Simulation summary

| formula | space group | system | functional | remark | result |
|---|---|---|---|---|---|
| Hf₃Ti₂S₄Se₆ | - | two-dimensional crystal | LDA | - | IP 5.88 eV |
| CuInGeO4 | Cc | Ga substituting for Ge, 1 in 4 | r²SCAN+rVV10 | - | calculated E_LUMO − E_HOMO 0.000 eV |
| Mn3FeNi12 | Cmmm | neutral Mn vacancy (site 1 of 2), 32-atom cell | HISS | doubtful: the cells may be in different spin or electronic states, so their differences needn't come from the stated change | N(E) within ~0.4 eV of EF 0.285 states/eV per atom; spin polarisation in the vicinity of the Fermi level -35.33 %; total spin moment ms of the cell 45.12 Bohr magnetons; largest on-site spin moment 4.062 Bohr magnetons |
| Ti6AuAs2 | P31m | neutral As vacancy, 27-atom cell | GGA-PBEsol | - | N(E) within ~0.4 eV of EF 1.013 states/eV per atom |
| ZrPd₂Si₂ | Cmc2₁ | (010) facet, 16.8-Å-thick slab | GAM | doubtful: it includes the strain energy of another functional's geometry | surface energy per unit area 1.69 J/m^2 |
| Sc₃As₂ | Pnma | (010) facet, 3.9-Å-thick slab | GGA-PBEsol | - | workfunction 3.35 eV |
| TiCuAl2 | R-3m | (11-20) surface, 7.1 Å film | HSE | doubtful: it includes the strain energy of another functional's geometry | surface energy per unit area 1.31 J/m^2 |
| Rh2Pt | Pnma | - | PET-OMat-S (machine-learned potential) | - | Voigt–Reuss–Hill shear modulus 118.1 GPa; VRH-averaged elastic modulus E 305.0 GPa; ν (Hill average) 0.292; vL (polycrystal) 5.130 km/s; polycrystalline transverse sound velocity 2.782 km/s; ΘD (elastic) 378.6 K |
| Zr₄GeC₂As | P6̄m2 | (112̄0) facet, 6.7-Å-thick slab | HSE | doubtful: it includes the strain energy of another functional's geometry | surface energy per unit area 2.05 J/m^2 |
| Ag₄Cu₃ | C2/m | - | SevenNet-0 (machine-learned potential) | - | mean atomic volume 15.4 Å³/atom |
| W₅MoNi₂ | P4̄m2 | - | r²SCAN | - | N(E) within ~0.4 eV of EF 1.009 states/eV per atom; Voigt–Reuss–Hill shear modulus 133.0 GPa; VRH-averaged elastic modulus E 346.2 GPa; single-crystal elastic constant C11 573.7 GPa; single-crystal elastic constant C12 147.3 GPa; single-crystal elastic constant C13 150.1 GPa |
| Ra₂LuSbO₆ | Fm3̄m | - | GGA-PBEsol | - | average high-frequency dielectric constant 4.530; direction-averaged n(0) 2.128; linear birefringence (e-ray index minus o-ray index) 0.000 |
| SrLa7 | Immm | (010) surface, 11.4 Å film | GGA-PBEsol | - | calculated VBM–CBM gap 0.00 eV |
| HfZrCr₄ | F4̄3m | neutral hafnium vacancy (VHf), relative to the pure elements, supercell of 24 atoms | r²SCAN | - | formation energy 5.54 eV |
| In₃GaAl₂As₆ | Cm | neutral aluminum-on-arsenic antisite defect (AlAs) (next to 1 Al and 3 In), relative to the pure elements, supercell of 36 atoms | HSE | doubtful: it includes the strain energy of another functional's geometry | formation energy 3.32 eV |
| hexagonal GaTe | - | cobalt atom occupying a gallium lattice site (CoGa), sublattice concentration 1/16 | RS-DDH | - | total spin moment ms of the cell 2 Bohr magnetons; largest on-site spin moment 2.119 Bohr magnetons |
| SrAg4Ge2 | Cmmm | (100) surface, 4.4 Å film | GGA-PBEsol | - | workfunction 3.68 eV |
| Ti₄PdZn | P4/mmm | - | r²SCAN | - | single-crystal elastic constant C33 146.6 GPa; single-crystal elastic constant C44 94.69 GPa; ν (Hill average) 0.311; vL (polycrystal) 5.814 km/s; polycrystalline transverse sound velocity 3.048 km/s; ΘD (elastic) 402.9 K |
| Ba₂SrIn | I4̄ | (110) facet, 10.0-Å-thick slab | rev-vdW-DF2 | doubtful: it includes the strain energy of another functional's geometry | surface energy per unit area 0.46 J/m^2 |
| Y₅RuAg₄ | P4/mmm | (110) facet, 9.9-Å-thick slab | HSE | - | workfunction 3.33 eV |
| Ta₃Mo | Pmma | neutral tantalum vacancy (VTa) (site 1 of 3), supercell of 32 atoms, under molybdenum-rich conditions | GGA-PBEsol | - | formation energy 4.46 eV |
| NiAg₈ | I4/mmm | gold atom occupying a silver lattice site (AuAg) (next to 10 Ag and 2 Ni), sublattice concentration 1/24 | v2-sregTM | - | N(E) within ~0.4 eV of EF 0.423 states/eV per atom |
| HfTa₂Te₆ | C2/m | - | optPBE-vdW | - | lowest zone-center optical phonon frequency (negative if imaginary) 33.30 cm⁻¹ |
| La₈PtAs₃Te₄ | R3̄m | sulfur atom occupying a tellurium lattice site (STe) (site 1 of 2), sublattice concentration 1/8 | r²SCAN | - | unit-cell parameter a 8.865 Å; c-axis length 22.07 Å; mean distance between the dopant and its 6 nearest neighbours 3.133 Å; change in average atomic volume -1.758 % |